First-principles data

At the r²SCAN+rVV10 level, the reaction B-N + HBr → B-Br + H-N of one molecule with one B-N bond in amorphous SiBCN containing 8 atomic percent hydrogen (modeled as Si28B24N54C8H10) (at one 1.47 Å bond picked for a low product, with the attacked B bonded to 3 N, and the leaving N to 3 B at angles of 96° and 118° to the bond, with the molecule beside it, before it reacts) (remark: the glass is a bond-switching model) shows a net atomic charge on the attacked B (Bader) of 2.28 e, a Bader charge of the leaving nitrogen of -2.25 e, a Bader charge of the molecule-derived Br of -0.15 e and a Bader charge on the transferred H atom of 0.16 e.